Computed values

With r2SCAN, we obtain for the (11-22) surface of WAlSi (P3212) a surface energy of 2.41 J/m2.
With r2SCAN, we obtain for the (10-1) surface of Zr5N6 (C2/m) a surface energy of 1.32 J/m2.
With r2SCAN+U, we obtain for the (311) surface of Rb2LiFeF6 (rubidium lithium iron fluoride) (Fm-3m) a surface energy of 0.45 J/m2.
With r2SCAN, we obtain for a (121)-oriented Ag2GaBO4 surface (I-4) a surface energy of 0.90 J/m2.
With r2SCAN, we obtain for the (116) surface of DyCu2Ge2 (dysprosium copper germanide) (I4/mmm) a surface energy of 1.24 J/m2.
With r2SCAN+rVV10, we obtain for the (11-22) surface of ZrTiTe3 (zirconium titanium telluride) (P-31c) a surface energy of 0.65 J/m2.
With PBEsol, we obtain for a (20-1)-oriented Zr8C4O3 surface (C2/m) a surface energy of 1.75 J/m2.
Calculations on a (10-12)-oriented intermetallic Gd2Tl surface (P6_3/mmc) with r2SCAN yield a surface energy of 0.99 J/m2.
Calculations on the (11-3) surface of Y2FeCrO6 (yttrium iron chromium oxide) (P2_1/c) with r2SCAN+U yield a surface energy of 1.51 J/m2.
Calculations on the (121) surface of Ca2SiSe4 (Pnma) with r2SCAN yield a surface energy of 0.49 J/m2.
Calculations on the (100) surface of PtSn7W8O32 (platinum tin tungsten oxide) (C2) with r2SCAN yield a surface energy of 0.45 J/m2.
Calculations on the (001) surface of Sr2CuO2Se (P4/mmm) with r2SCAN yield a surface energy of 0.72 J/m2.
With r2SCAN, we obtain for a (013)-oriented intermetallic Rh2Pt surface (Pnma) a surface energy of 2.04 J/m2.
Calculations on the (001) surface of BaZn2O3 (barium zinc oxide) (Cmcm) with r2SCAN (remark: may be polar) yield a surface energy of 2.08 J/m2.
With r2SCAN+rVV10, we obtain for the (102) surface of MgHgTe2 (magnesium mercury telluride) (I-42d) a surface energy of 0.36 J/m2.
Calculations on the (001) surface of Ta5Pd2 (I4/mmm) with r2SCAN yield a surface energy of 1.78 J/m2.
Calculations on the (310) surface of RbPt4Si4 (rubidium platinum silicide) (I4/m) with r2SCAN yield a surface energy of 0.98 J/m2.
With r2SCAN, we obtain for a (10-11)-oriented intermetallic V7Mo surface (R-3m) a surface energy of 2.53 J/m2.
With r2SCAN+rVV10, we obtain for the (107) surface of Ni4Pt5 (I4/mmm) a surface energy of 2.29 J/m2.
With LDA, we obtain for a (210)-oriented CsCl-type ZrZn surface a surface energy of 2.13 J/m2.
Calculations on the (201) surface of Mg2Ag5Sn (Pbam) with r2SCAN yield a surface energy of 0.75 J/m2.
With r2SCAN, we obtain for the (310) surface of parascandolaite (KMgF3) a surface energy of 0.78 J/m2.
With r2SCAN, we obtain for the (101) surface of Ti4C3 (titanium carbide) (C2/m) a surface energy of 2.09 J/m2.
Calculations on a (100)-oriented cubic GaSb surface with r2SCAN+rVV10 yield a surface energy of 0.88 J/m2.
With r2SCAN, we obtain for the (010) surface of Ni4GaGe3 (nickel gallium germanide) (Cm) (no spin) a surface energy of 1.41 J/m2.
With r2SCAN, we obtain for the (02-3) surface of La8Sc7AlO24 (P-1) a surface energy of 1.23 J/m2.
Calculations on a (121)-oriented BaLaMgRuO6 surface (I-4) with r2SCAN yield a surface energy of 1.31 J/m2.
Calculations on a (11-2)-oriented KCo(C2H8N2)(CO3)2·H2O surface (P2/c) (no spin) with r2SCAN+U+rVV10 yield a surface energy of 0.27 J/m2.
Calculations on a (210)-oriented Heusler Cu2TiIn surface with r2SCAN yield a surface energy of 1.67 J/m2.
With r2SCAN+rVV10, we obtain for a (001)-oriented tetragonal double perovskite Sr2GaSbO6 surface a surface energy of 1.53 J/m2.
With r2SCAN+rVV10, we obtain for the (11-2) surface of Au2SnSe3 (gold tin selenide) (Cc) (remark: perhaps lowered by a distortion) a surface energy of 0.44 J/m2.
With r2SCAN, we obtain for a (113)-oriented intermetallic TiPt12In3 surface (P4/mmm) a surface energy of 1.72 J/m2.